Calculated properties

ErMn$_2$Ge$_2$ in I4/mmm / r²SCAN+DMFT at 600 K with a fixed double counting (remark: 4f levels left out) / visible light transmittance of a 10 nm metal film (DMFT): 28 % / band gap in the paramagnetic state (DMFT optics): 0.0 eV / ratio of DMFT to DFT optical spectral weight up to 0.5 eV: 58 % / optical absorption coefficient α at λ = 5000 nm (DMFT): 17.8 per μm / DMFT reflectance at 5000 nm: 75 % / solar-weighted absorptance of a smooth, flat surface from dynamical mean-field theory: 50 %
HfZr$_2$N$_4$ in Cmcm / r²SCAN / density: 8.14 g cm⁻³ / energy above the convex hull of competing phases: 61 meV atom⁻¹ / E$_{coh}$ per atom: 7.04 eV/atom
α-Al2O3 in R-3c, (01-15) surface / r²SCAN+rVV10 / surface formation energy: 2.5 J m-2 [measured: Al2O3 (R-3c): mean surface energy = 1 J/m² (from equilibrium with liquid nickel, sessile drop)]
Cu2MgSiTe4 in I-42m / r²SCAN+rVV10 / density: 5.23 g cm⁻³ / energy above the convex hull of competing phases: 25 meV atom⁻¹ / E$_{coh}$ per atom: 3.43 eV/atom